formula; space group; case; method; remark; result
ordered YTa0.5Nb0.5O4; C2, no. 5; neutral O vacancy (site 3 of 4), supercell of 24 atoms; PBE0@PBE; -; "calculated maximum bandgap in the neighbourhood of the Fermi energy 3.405 eV; calculated E_gap (HOMO-LUMO) 2.748 eV"
ordered Sc0.5Al0.5N; R-3m, no. 166; substitutional C on the N site, substituted fraction x = 1/14; MACE-MPA-0 (machine-learned potential); -; substitution energy E_sub 3.30 eV
InAlB2Sb4; Cm; (010) surface, 6.1 Å film; DFT (r2SCAN); -; ionisation energy 4.04 eV
rock-salt HfN; Fm-3m; neutral Hf vacancy, 32-atom cell, Hf-rich; PET-OMat-S (machine-learned potential); -; energy of formation 2.01 eV
InAl2AsSb2; I-4m2, no. 119; (100) surface plane, 8.6 Å thick film; DFT (LDA); -; surface energy 0.64 J/m^2
Mg2GeHfO6; R3, no. 146; neutral Mg vacancy (site 2 of 2), supercell of 40 atoms; HSEsol; -; "calculated maximum bandgap in the neighbourhood of the Fermi energy 4.634 eV; calculated E_gap (HOMO-LUMO) 0.372 eV; total magnetic moment per cell 2 μB; maximum spin magnetic moment on a single atom 0.415 μB"
rutile GeO2; P42/mnm; (101) surface, 4.8 Å film; DFT (r2SCAN); doubtful; surface energy 1.13 J/m^2
TiNbCN; R3m, no. 160; -; DFT-PBEsol; -; volume per atom 10.2 Å^3/atom
RhCuAl4; I422, no. 97; (100) surface plane, 8.9 Å thick film; DFT-PBEsol; doubtful: it includes the strain energy of another functional's geometry; surface energy 1.87 J/m^2
Ga3AsP2; Cmc21, no. 36; (100) surface plane, 11.6 Å thick film; HSE06@PBE; -; EA 3.64 eV
NaBiS2; R-3m; (11-20) surface, 4.0 Å film; DFT-PBEsol; -; ionisation energy 4.87 eV
Mg5ZnO6; Cmmm, no. 65; (010) surface plane, 19.0 Å thick film; hybrid DFT (HSE06); -; ionisation energy 5.49 eV